Simulation summary

| Crystal | Space group | Method | Result |
|---|---|---|---|
| orthorhombic AgPd3Sc | Cmmm, No. 65 | r2SCAN | lowest principal value of ρ_e-ph at 300 K from the r2SCAN functional 5.81 uOhm cm; resistivity anisotropy ρ_max/ρ_min (r2SCAN) 1.63; phonon contribution to the resistivity at 77 K (Ziman formula, r2SCAN meta-GGA) 1.08 uOhm cm; phonon-limited (1/ρ)(dρ/dT) at T = 300 K from r2SCAN 0.36 % per K; r2SCAN Drude scattering time τ at 300 K 38.0 fs; plasma energy ħω_p (r2SCAN) 4.35 eV |
| ScWTcOs | F-43m | r2SCAN | lowest principal value of ρ_e-ph at 300 K from the r2SCAN functional 9.25 uOhm cm; resistivity anisotropy ρ_max/ρ_min (r2SCAN) 1; phonon contribution to the resistivity at 77 K (Ziman formula, r2SCAN meta-GGA) 1.19 uOhm cm; phonon-limited (1/ρ)(dρ/dT) at T = 300 K from r2SCAN 0.375 % per K; r2SCAN Drude scattering time τ at 300 K 48.2 fs; plasma energy ħω_p (r2SCAN) 3.31 eV |
| hexagonal Ga2Th | P6/mmm, No. 191 | r2SCAN | lowest principal value of ρ_e-ph at 300 K from the r2SCAN functional 18.83 uOhm cm; resistivity anisotropy ρ_max/ρ_min (r2SCAN) 1.6; phonon contribution to the resistivity at 77 K (Ziman formula, r2SCAN meta-GGA) 4.21 uOhm cm; phonon-limited (1/ρ)(dρ/dT) at T = 300 K from r2SCAN 0.35 % per K; r2SCAN Drude scattering time τ at 300 K 27.6 fs; plasma energy ħω_p (r2SCAN) 2.87 eV |
| orthorhombic CaCu2PdZn2 | Amm2, No. 38 | r2SCAN | lowest principal value of ρ_e-ph at 300 K from the r2SCAN functional 6.83 uOhm cm; resistivity anisotropy ρ_max/ρ_min (r2SCAN) 2.15; phonon contribution to the resistivity at 77 K (Ziman formula, r2SCAN meta-GGA) 1.89 uOhm cm; phonon-limited (1/ρ)(dρ/dT) at T = 300 K from r2SCAN 0.352 % per K; Drude scattering time τ at 300 K 12.9 fs; plasma energy ħω_p (r2SCAN) 6.04 eV |
| rhombohedral Cu2RbSi | R-3m, No. 166 | r2SCAN | lowest principal value of ρ_e-ph at 300 K from the r2SCAN functional 14.07 uOhm cm; resistivity anisotropy ρ_max/ρ_min (r2SCAN) 50.26; phonon contribution to the resistivity at 77 K (Ziman formula, r2SCAN meta-GGA) 4.09 uOhm cm; phonon-limited (1/ρ)(dρ/dT) at T = 300 K from r2SCAN 0.35 % per K; r2SCAN Drude scattering time τ at 300 K 9.0 fs; plasma energy ħω_p (r2SCAN) 5.11 eV |
| orthorhombic Al3MgNiY | Cmcm, No. 63 | r2SCAN | lowest principal value of ρ_e-ph at 300 K from the r2SCAN functional 7.50 uOhm cm; resistivity anisotropy ρ_max/ρ_min (r2SCAN) 3.58; ρ_ph(77 K) from Ziman's resistivity formula 1.63 uOhm cm; phonon-limited (1/ρ)(dρ/dT) at T = 300 K from r2SCAN 0.382 % per K; r2SCAN Drude scattering time τ at 300 K 19.3 fs; plasma energy ħω_p (r2SCAN) 4.36 eV |
| tetragonal P2Ru2Sr | I4/mmm, No. 139 | r2SCAN | lowest principal value of ρ_e-ph at 300 K from the r2SCAN functional 22.21 uOhm cm; resistivity anisotropy ρ_max/ρ_min (r2SCAN) 1.13; phonon contribution to the resistivity at 77 K (Ziman formula, r2SCAN meta-GGA) 3.45 uOhm cm; phonon-limited (1/ρ)(dρ/dT) at T = 300 K from r2SCAN 0.38 % per K; r2SCAN Drude scattering time τ at 300 K 14.7 fs; plasma energy ħω_p (r2SCAN) 3.80 eV |
| rhombohedral Ba2CdMg3 | R-3m, No. 166 | r2SCAN | lowest principal value of ρ_e-ph at 300 K from the r2SCAN functional 79.78 uOhm cm |
| hexagonal Ca2Cd3Mg | P63/mmc, No. 194 | r2SCAN | lowest principal value of ρ_e-ph at 300 K from the r2SCAN functional 16.47 uOhm cm; resistivity anisotropy ρ_max/ρ_min (r2SCAN) 1.17; phonon contribution to the resistivity at 77 K (Ziman formula, r2SCAN meta-GGA) 3.36 uOhm cm; phonon-limited (1/ρ)(dρ/dT) at T = 300 K from r2SCAN 0.35 % per K; Drude scattering time τ at 300 K 14.4 fs; plasma energy ħω_p (r2SCAN) 4.43 eV |
| CaNiH3 | Pm-3m | r2SCAN | lowest principal value of ρ_e-ph at 300 K from the r2SCAN functional 2.64 uOhm cm; resistivity anisotropy ρ_max/ρ_min (r2SCAN) 1; phonon contribution to the resistivity at 77 K (Ziman formula, r2SCAN meta-GGA) 0.13 uOhm cm; phonon-limited (1/ρ)(dρ/dT) at T = 300 K from r2SCAN 0.801 % per K; r2SCAN Drude scattering time τ at 300 K 67.9 fs; plasma energy ħω_p (r2SCAN) 5.23 eV |
| tetragonal H6RbY2 | I4/mmm, No. 139 | r2SCAN | lowest principal value of ρ_e-ph at 300 K from the r2SCAN functional 35.19 uOhm cm; resistivity anisotropy ρ_max/ρ_min (r2SCAN) 1.52; phonon contribution to the resistivity at 77 K (Ziman formula, r2SCAN meta-GGA) 5.85 uOhm cm; phonon-limited (1/ρ)(dρ/dT) at T = 300 K from r2SCAN 0.441 % per K; r2SCAN Drude scattering time τ at 300 K 14.1 fs; plasma energy ħω_p (r2SCAN) 2.96 eV |
| CTi2Zn MAX phase | - | r2SCAN | lowest principal value of ρ_e-ph at 300 K from the r2SCAN functional 20.99 uOhm cm |
| YbCu2Ge2 | I4/mmm | r2SCAN | lowest principal value of ρ_e-ph at 300 K from the r2SCAN functional 7.85 uOhm cm; resistivity anisotropy ρ_max/ρ_min (r2SCAN) 1.47; phonon contribution to the resistivity at 77 K (Ziman formula, r2SCAN meta-GGA) 1.78 uOhm cm; phonon-limited (1/ρ)(dρ/dT) at T = 300 K from r2SCAN 0.36 % per K; r2SCAN Drude scattering time τ at 300 K 20.3 fs; plasma energy ħω_p (r2SCAN) 4.91 eV |
| YbCuSb | P63/mmc | r2SCAN | lowest principal value of ρ_e-ph at 300 K from the r2SCAN functional 18.17 uOhm cm; resistivity anisotropy ρ_max/ρ_min (r2SCAN) 5.31; phonon contribution to the resistivity at 77 K (Ziman formula, r2SCAN meta-GGA) 5.19 uOhm cm; phonon-limited (1/ρ)(dρ/dT) at T = 300 K from r2SCAN 0.345 % per K |
| B2 CuPd | - | r2SCAN | lowest principal value of ρ_e-ph at 300 K from the r2SCAN functional 3.71 uOhm cm |
| LaNi2Al4Si | Immm | r2SCAN | lowest principal value of ρ_e-ph at 300 K from the r2SCAN functional 15.82 uOhm cm; resistivity anisotropy ρ_max/ρ_min (r2SCAN) 1.46; phonon contribution to the resistivity at 77 K (Ziman formula, r2SCAN meta-GGA) 2.46 uOhm cm; phonon-limited (1/ρ)(dρ/dT) at T = 300 K from r2SCAN 0.376 % per K; r2SCAN Drude scattering time τ at 300 K 13.0 fs; plasma energy ħω_p (r2SCAN) 4.55 eV |
| rock-salt PZr | - | r2SCAN | lowest principal value of ρ_e-ph at 300 K from the r2SCAN functional 26.84 uOhm cm; resistivity anisotropy ρ_max/ρ_min (r2SCAN) 1; phonon contribution to the resistivity at 77 K (Ziman formula, r2SCAN meta-GGA) 4.56 uOhm cm; phonon-limited (1/ρ)(dρ/dT) at T = 300 K from r2SCAN 0.36 % per K; r2SCAN Drude scattering time τ at 300 K 4.1 fs; plasma energy ħω_p (r2SCAN) 6.69 eV |
| orthorhombic CaHSi | Cmcm, No. 63 | r2SCAN | lowest principal value of ρ_e-ph at 300 K from the r2SCAN functional 16.31 uOhm cm; resistivity anisotropy ρ_max/ρ_min (r2SCAN) 3.64; phonon contribution to the resistivity at 77 K (Ziman formula, r2SCAN meta-GGA) 4.62 uOhm cm; phonon-limited (1/ρ)(dρ/dT) at T = 300 K from r2SCAN 0.387 % per K; r2SCAN Drude scattering time τ at 300 K 8.9 fs; plasma energy ħω_p (r2SCAN) 4.21 eV |
| cubic CaH3Rh | Pm-3m, No. 221 | r2SCAN | lowest principal value of ρ_e-ph at 300 K from the r2SCAN functional 1.93 uOhm cm; resistivity anisotropy ρ_max/ρ_min (r2SCAN) 1; ρ_ph(77 K) from Ziman's resistivity formula 0.14 uOhm cm; phonon-limited (1/ρ)(dρ/dT) at T = 300 K from r2SCAN 0.72 % per K; r2SCAN Drude scattering time τ at 300 K 66.2 fs; plasma energy ħω_p (r2SCAN) 6.19 eV |
| cubic MoPtTi2 | Fm-3m, No. 225 | r2SCAN | lowest principal value of ρ_e-ph at 300 K from the r2SCAN functional 13.20 uOhm cm; resistivity anisotropy ρ_max/ρ_min (r2SCAN) 1; phonon contribution to the resistivity at 77 K (Ziman formula, r2SCAN meta-GGA) 1.51 uOhm cm; phonon-limited (1/ρ)(dρ/dT) at T = 300 K from r2SCAN 0.38 % per K; r2SCAN Drude scattering time τ at 300 K 33.3 fs; plasma energy ħω_p (r2SCAN) 3.33 eV |
| BaGa3Al | I-4m2 | r2SCAN | lowest principal value of ρ_e-ph at 300 K from the r2SCAN functional 22.11 uOhm cm; resistivity anisotropy ρ_max/ρ_min (r2SCAN) 2.83; phonon contribution to the resistivity at 77 K (Ziman formula, r2SCAN meta-GGA) 5.13 uOhm cm; phonon-limited (1/ρ)(dρ/dT) at T = 300 K from r2SCAN 0.355 % per K; r2SCAN Drude scattering time τ at 300 K 13.0 fs; plasma energy ħω_p (r2SCAN) 3.66 eV |
| orthorhombic Ca2LiPt2 | Immm, No. 71 | r2SCAN | lowest principal value of ρ_e-ph at 300 K from the r2SCAN functional 4.90 uOhm cm; resistivity anisotropy ρ_max/ρ_min (r2SCAN) 2.47; phonon contribution to the resistivity at 77 K (Ziman formula, r2SCAN meta-GGA) 1.46 uOhm cm; phonon-limited (1/ρ)(dρ/dT) at T = 300 K from r2SCAN 0.359 % per K; r2SCAN Drude scattering time τ at 300 K 25.5 fs; plasma energy ħω_p (r2SCAN) 4.92 eV |
| cubic LiMgPd2 | Fm-3m, No. 225 | r2SCAN | lowest principal value of ρ_e-ph at 300 K from the r2SCAN functional 2.99 uOhm cm; resistivity anisotropy ρ_max/ρ_min (r2SCAN) 1; ρ_ph(77 K) from Ziman's resistivity formula 0.51 uOhm cm; phonon-limited (1/ρ)(dρ/dT) at T = 300 K from r2SCAN 0.37 % per K; r2SCAN Drude scattering time τ at 300 K 37.0 fs; plasma energy ħω_p (r2SCAN) 6.64 eV |
| cubic LaMgZn2 | Fm-3m, No. 225 | r2SCAN | lowest principal value of ρ_e-ph at 300 K from the r2SCAN functional 18.30 uOhm cm; resistivity anisotropy ρ_max/ρ_min (r2SCAN) 1; phonon contribution to the resistivity at 77 K (Ziman formula, r2SCAN meta-GGA) 3.53 uOhm cm; phonon-limited (1/ρ)(dρ/dT) at T = 300 K from r2SCAN 0.35 % per K; r2SCAN Drude scattering time τ at 300 K 10.4 fs; plasma energy ħω_p (r2SCAN) 5.08 eV |